| formula | symmetry | system | theory | remark | result |
|---|---|---|---|---|---|
| vapor-phase SiH2 insertion into a bond of GeH4 producing GeH3SiH3 | - | - | CCSD(T)//ωB97X-D3(BJ) | - | enthalpy change of the reaction at 298 K -238.3 kJ/mol |
| clean a-InGaZnO4 slab | - | C atom (bonded to H, 2 C and Pt, and to Zn of the surface) of intact adsorbed Pt(MeCp)Me3, coverage 0.86 per nm² | HSE06 ΔSCF on r2SCAN+rVV10 geometries | its lab check passed, but had no case like this; one small patch, and a learned potential made the glass | C 1s XPS peak position on a binding-energy scale zeroed at the adsorbate-free surface's vacuum level and calibrated with one measured line 290.93 eV |
| an adlayer of TiCp on Al-terminated γ-TiAl(110) | - | 1.83 nm² cell | rev-vdW-DF2 | the program warned about an electronic state | electron work function at a surface coverage of 0.5 nm⁻² 4.14 eV; mean Bader charge per adsorbate at 0.5 per nm² 0.47 e; electron work function at a surface coverage of 1.1 nm⁻² 4.08 eV; mean Bader charge per adsorbate at 1.1 per nm² 0.45 e; electron work function at a surface coverage of 1.6 nm⁻² 3.98 eV; mean Bader charge per adsorbate at 1.6 per nm² 0.42 e |
| Al + Ar system (two neutral atoms in free space) | - | lowest electronic state found, head-on collision, by centre-of-mass energy | scalar-relativistic r2SCAN | not checked against measurements | distance of closest approach at 1 eV 2.207 Å; distance of closest approach at 3 eV 1.861 Å; distance of closest approach at 10 eV 1.524 Å; distance of closest approach at 30 eV 1.243 Å; distance of closest approach at 100 eV 0.919 Å; distance of closest approach at 300 eV 0.635 Å |
| a free-standing (001) film of 7 cation layers cut from tetragonal (P42/nmc) HfO2 | - | indexed on a 3.6 × 3.6 × 5.2 Å cell, bare | r2SCAN+rVV10 | not checked against measurements | surface energy σ (mean of both faces) 1.77 J/m2; energy with respect to the bulk monoclinic (P21/c) phase 530.1 meV per cation; parent bulk phase energy with the monoclinic (P21/c) bulk set to zero 127.8 meV per cation; vacuum-level difference ΔE_vac between the two sides (absolute value) 0.01 eV |
| splitting of adsorbed cyclo[CH(SiI2)CHCHCHCH] into surface-bound Cp and SiI2 fragments on the RhSi(011) slab terminated by silicon (MnP-type phase, cell edges b < a < c) | - | - | rev-vdW-DF2 | this method missed its lab check | barrier height from the adsorbed reactant to the transition state 1.00 eV |
| Ir self-adatom on Ir(111) with 25 at.% Zn in the outermost layer | - | - | transition-state theory on r2SCAN+rVV10 | not checked against measurements; the added element's arrangement is assumed | jump rate per path along the easiest diffusion direction at 25 °C 1.8 s⁻¹; jump rate per path along the easiest diffusion direction at 100 °C 500 s⁻¹; jump rate per path along the easiest diffusion direction at 250 °C 290000 s⁻¹; jump rate per path along the easiest diffusion direction at 400 °C 9.9e+06 s⁻¹ |
| β-Si3N4(0001) with 6.0 F and 6.0 NH per nm² | - | recoil ejection of N from the surface, kick along the outward normal to the N atom, which has 3 N-Si bonds to the surface and lies 1.13 Å below the highest atom, 1.50 nm² cell at 0 K | r2SCAN+rVV10 on r2SCAN geometries | not checked against measurements | energy required to fully detach neutral N without re-optimisation of any atomic positions 11.74 eV |
| SiH4 adsorbed on OH-terminated amorphous Al2O3 (7.2 OH nm⁻²) | - | coverage 0.90 per nm², intact | r2SCAN+rVV10 | one small patch, and a learned potential made the glass; the surface is metastable, as it has a lower form; a bond of the surface opens | adsorbate net charge from Bader analysis 0.00 e; adsorption-induced change in vacuum level, ΔE_vac 0.02 eV |
| BPSG with an atomic ratio B:P:Si = 3:2:14 (modeled as Si28B6P4O75) | - | reaction B-O + HCl → B-Cl + H-O of one molecule with one B-O bond, at one 1.37 Å bond picked for a low transition state, with the attacked B bonded to 3 O, and the leaving O to 1 B and 1 Si at an angle of 118° to the bond | rev-vdW-DF2 on r2SCAN+rVV10 geometries | not checked against measurements; the glass is a bond-switching model | energy of the molecular precursor state relative to the gas-phase molecule plus the empty glass -0.50 eV |
| gaseous AsMe2Ph | - | name: dimethyl(phenyl)arsine | PBE0-D3(BJ)//ωB97X-D3(BJ) | not checked against measurements | vertical ionization potential 8.46 eV; adiabatic ionization energy (AIE) 7.53 eV |
| a Ge dangling bond (backed by two Ge and one O) near the interface of GeO2 on Ge(001) | - | 0.9 Å into the Ge from interface 1, total charge 0, reaction: Ge-H + H′2 → Ge-H′ + HH′ | DFT (r2SCAN) | one path at one site in one model; an end point may not be fully relaxed; more than one step, with one saddle converged; the path dips below its end; only H's modes are counted; not checked against measurements | zero-point energy correction to the forward activation energy, with hydrogen -0.050 eV; ZPE correction to the forward barrier (D) -0.036 eV; zero-point energy correction to the reverse barrier for hydrogen -0.040 eV; zero-point energy correction to the reverse barrier for deuterium -0.028 eV; ZPE(final state) − ZPE(initial state), H isotope -0.011 eV; change in reaction energy due to zero-point energy, deuterated -0.008 eV |
| gaseous Ru(EtCp) | - | name: (ethylcyclopentadienyl)ruthenium | B2GP-PLYP-D3(BJ)//ωB97X-D3(BJ) | not checked against measurements | adiabatic ionization energy (AIE) 5.38 eV; vertical first electron affinity 0.48 eV |
| Al(111) with 3.6 H/nm² on the terrace | - | etch step *AlH2 + *H → AlH3(g) (the Al is an adatom, and takes H from the terrace), 1.10 nm² cell | r2SCAN+rVV10 | - | ZPE(separated products) − ZPE(reactants) -0.02 eV |
| RuCl3 adsorbed on the (100) facet of RuAl with Al as the terminating layer | - | - | detailed balance with unit sticking on RPBE//rev-vdW-DF2 | the same calculation in rev-vdW-DF2 missed its lab check on binding energies; a bond is so stretched that an adsorbate may be little more than its pieces; some starts fell apart, so it may be short-lived | log10 of the desorption rate constant in s⁻¹ at 200 °C -31.4; log10 of the desorption rate constant in s⁻¹ at 300 °C -22.8; log10 of the desorption rate constant in s⁻¹ at 400 °C -16.8 |
| a free-standing (110) film of 4 cation layers cut from non-polar orthorhombic (Pbcn) ZrO2 | - | indexed on a 5.0 × 5.6 × 5.2 Å cell, with 3 H2O taken up on each face per 39 Å² cell | r2SCAN+rVV10 | not checked against measurements; the Pbcn crystal isn't quite a minimum; it may have no barrier to the lower form; only metastable | separation of cation layers 1 and 2 (layer 1 outermost, mean of the two faces) 3.628 Å; separation of cation layers 2 and 3 (layer 1 outermost, mean of the two faces) 3.663 Å |
| Ga-Zn-O in the amorphous phase (Ga:Zn at. ratio 2:1) | - | O atom (bonded to 2 Ga and 2 Zn at 1.89 to 2.07 Å), defect-free, quenched sample 1 | HSE06 on r2SCAN geometries | such values missed their lab check; a learned potential made the glass | ¹⁷O quadrupolar coupling constant C_Q 3.43 MHz |
| gas-phase dissociation Se(OH)(OMe)⁻ → Se(OH) + OCH3⁻ | - | - | ωB97M-V//ωB97X-D3(BJ) | not checked against measurements | ΔE of dissociation at 0 K 1.59 eV |
| bare Cu(111) | - | reaction RuO4 → RuO3* + O* at a full inhibitor layer of trichloro(propyl)silane (bound by Si(nPr)Cl3 → SiC3H7Cl2* + Cl*; 2.0 per nm²), 1.48 nm² cell | optB88-vdW//r2SCAN+rVV10 | not checked against measurements; the inhibitors move aside, over an unknown barrier | reaction energy from the separated reactants to the adsorbed products -3.29 eV |
| the reaction 2 Ni(acac)2(g) + 1/2 Si2Cl6(g) + 31/2 H2(g) → Ni2Si(s) + 10 C2H4(g) + 3 HCl(g) + 8 H2O(g) | - | acac: acetylacetonate | RPBE//rev-vdW-DF2 | this method missed its lab check, putting depositions too far uphill | reaction energy (electronic) -1.00 eV; Gibbs reaction energy at 200 °C, all gases at 1 bar each -3.57 eV; Gibbs reaction energy at 300 °C, all gases at 1 bar each -4.45 eV; Gibbs reaction energy at 400 °C, all gases at 1 bar each -5.26 eV |
| gaseous SbO(OH)⁻ | - | doublet, anion of: hydroxooxoantimony | ωB97X-D3(BJ) | - | Hirshfeld charge q(Sb) -0.05 e; Hirshfeld charge on the terminal O atom bonded to the central Sb -0.61 e; Hirshfeld partial charge of the OH fragment -0.33 e; Hirshfeld spin density on Sb 0.74; integrated spin density on the monoatomic O ligand of the central Sb (Hirshfeld partitioning) 0.21; Hirshfeld ρ_s(OH ligand) 0.05 |
| the reaction Ru(Me-amd)* → Ru(CH3NC(CH3)NCH2)* + H* on Ru(10-15) | - | Me-amd: N,N'-dimethylacetamidinate | harmonic transition-state theory on optB88-vdW//rev-vdW-DF2 | the same calculation in rev-vdW-DF2 missed its lab check on barriers | log10(k_f/s⁻¹) at 200 °C 7.2; log10(k_f/s⁻¹) at 300 °C 8.2; log10(k_f/s⁻¹) at 400 °C 8.9; log10 of the reverse rate coefficient in s⁻¹ per surface site at 300 °C, for unit coverages of the reacting species 4.9 |
| EtSH adsorbed on Si0.5Ge0.5(100)-(2×1), with one H on each dimer atom | - | coverage 0.82 per nm², intact | RPA+rSE@PBEsol//r2SCAN+rVV10 | not checked against measurements; one random arrangement of the alloy | adsorption energy, defined as E(adsorbate/surface) − E(surface) − E(free adsorbate) -0.30 eV |
| NH3 adsorbed on the (111) facet of CoSi2 with Si as the terminating layer | - | - | RPBE//rev-vdW-DF2 | the same calculation in rev-vdW-DF2 missed its lab check on binding energies | G_ads (harmonic), 10 Pa, 200 °C 0.68 eV; G_ads (harmonic), 10 Pa, 300 °C 0.90 eV; G_ads (harmonic), 10 Pa, 400 °C 1.12 eV |
| gas-phase reaction cyclo[CH2CH2CH2CH2CH2CH2CH2CH2] → cyclo[CH2CH2CH2CH2CH2CH2CH2CH] + H | - | - | a collision-limit estimate on ωB97M(2)//PBE0-D3(BJ) with Lindemann falloff | not checked against measurements | log10(k_max / s⁻¹) at 300 °C in 100 Pa N2, with k_max an upper bound on the rate constant -18.5 |
| cubic La-Mg-Ir compound La4MgIr | F-43m | r2SCAN structure | DFT (PBEsol) | - | average Fermi velocity 1.69 ×10⁵ m/s |
| Ga2O3 (amorphous) | - | Ga atom (bonded to 4 O and 1 H; to 5 O without the defect; 1.82 Å from the defect) at an O vacancy holding two H (charge +2; as one H on metal and a hydroxyl; the missing O was bonded to 3 Ga; nearest metals Ga at 1.8 Å, Ga at 1.9 Å, Ga at 2.4 Å, Ga at 3.1 Å and Ga at 3.5 Å) | DFT (r2SCAN) | not checked against measurements; a learned potential made the glass; without the cell's charged background, about 0.2 eV higher per unit of positive charge; with the core hole its sign may differ | Ga 1s XPS binding energy shift (initial-state approximation) referenced to the mean of all Ga sites in the defect-free film 0.60 eV; initial-state Ga 1s core-level binding energy shift relative to the same atom in the defect-free structure 0.68 eV |
| surface reaction TiNF3(ads) → TiF3(ads) + N(ads) on TiN(100) with mixed N/Ti termination | - | - | rev-vdW-DF2 | this method missed its lab check; the saddle has no imaginary mode on a rigid slab; the top lies below the separated reactants or products | barrier height from the adsorbed reactant to the transition state 2.53 eV |
| α-quartz germanium oxide | - | C(i) defect | DD-RSH-CAM | a lower state may be missing; the host's gap may be too wide; not converged with the cell's size; this method missed its lab check | (2+/4+) charge transition level above the VBM 3.88 eV; (2+/4+) charge transition level below the CBM 4.78 eV; (0/2+) charge transition level above the VBM 4.63 eV; (0/2+) charge transition level below the CBM 4.03 eV |
| gas-phase reaction GeH2(NCMe) → GeH2 + MeCN | - | NCMe: acetonitrile | a collision-limit estimate on r2SCAN-D4//PBE0-D3(BJ) | not checked against measurements | common logarithm of an upper bound on the high-pressure-limit rate constant in s⁻¹ at 200 °C 6.9; common logarithm of an upper bound on the high-pressure-limit rate constant in s⁻¹ at 300 °C 8.5; common logarithm of an upper bound on the high-pressure-limit rate constant in s⁻¹ at 400 °C 9.6 |
| gaseous IrO2Br2 | - | name: dibromodioxoiridium | B2GP-PLYP-D3(BJ)//ωB97X-D3(BJ) | not checked against measurements; the double hybrid and the other functionals disagree; spin-contaminated | vertical ionization potential 8.69 eV |
| the reaction CHOH* → HCO* + H* on Al/Co-terminated CoAl(110) | - | - | rev-vdW-DF2 | this method missed its lab check | barrier height from the adsorbed reactant to the transition state 0.61 eV |